Task: estimate the TASK result for V_O–S complex near the a-HfO₂/a-In₂O₃ interface (at a depth of 2.0 Å in amorphous HfO₂ from interface 1) (remark: one site in one model; shallow levels aren't counted; includes a wider rearrangement of the stack; a more oxidized form may be more stable).
Answer: most stable defect charge state with the Fermi energy at the amorphous In₂O₃ valence-band edge 6 e